1. wurtzite BeO [P63mc], Pt substituting for Be, 1 in 18: r2SCAN net spin magnetic moment per cell 2 μB
2. LaAgCdP2 [P3m1], Ni substituting for Ag, 1 in 9: WC (remark: doubtful: the k-mesh, or the interpolation on it, may be too coarse) net spin magnetic moment per cell 0.499 μB, maximum site-projected spin moment 0.273 μB
3. Sn$_{3}$Si$_{3}$N$_{8}$ [C2], neutral nitrogen vacancy (site 1 of 4), 28-atom cell: mBEEF net spin magnetic moment per cell 1 μB, maximum site-projected spin moment 0.148 μB
4. YAlO$_{3}$ perovskite, tin dopant on an aluminum site, 1 in 8: r2SCAN+D3(BJ)-ATM net spin magnetic moment per cell 1 μB, maximum site-projected spin moment 0.241 μB
5. rock-salt PbSe [Fm-3m], neutral Se vacancy, 32-atom cell: PBEsol (remark: doubtful: the moment doesn't fit the electron count, so bands are partly filled on this k-mesh) net spin magnetic moment per cell 0.750 μB, maximum site-projected spin moment 0.043 μB
6. 3C-GaP, tantalum dopant on a gallium site, 1 in 16: PBEsol+SOC net spin magnetic moment per cell 1.977 μB, maximum site-projected spin moment 0.958 μB, maximum on-site orbital magnetic moment (absolute value) 0.130 μB
7. cubic Hf$_{3}$N$_{4}$ [I$\bar{4}$3d], manganese dopant on a hafnium site, 1 in 12: PBEsol+SOC (remark: doubtful: the moment doesn't fit the electron count, so bands are partly filled on this k-mesh) net spin magnetic moment per cell 3.455 μB, maximum site-projected spin moment 3.294 μB, maximum on-site orbital magnetic moment (absolute value) 0.021 μB
8. wurtzite InAs [P63mc], Nb substituting for In, 1 in 18: LDA (remark: doubtful: the moment doesn't fit the electron count, so bands are partly filled on this k-mesh) net spin magnetic moment per cell 1.613 μB, maximum site-projected spin moment 0.894 μB
9. double perovskite Ba$_{2}$CdReO$_{6}$, potassium dopant on a barium site, 1 in 8: HSE06 net spin magnetic moment per cell 3 μB, maximum site-projected spin moment 0.600 μB
10. Ni$_{2}$SiO$_{4}$ [Fd$\bar{3}$m], beryllium dopant on a nickel site, 25% Be: PBEsol net spin magnetic moment per cell 6 μB, maximum site-projected spin moment 1.567 μB
11. RbAg2FeV2O8 [P-3], neutral V-on-Ag antisite, 42-atom cell: r2SCAN (remark: not the ground state) net spin magnetic moment per cell 15 μB, maximum site-projected spin moment 3.717 μB
12. Ba$_{2}$H$_{3}$I [P$\bar{3}$m1], neutral fluorine interstitial, 24-atom cell: LDA net spin magnetic moment per cell 0.990 μB, maximum site-projected spin moment 0.366 μB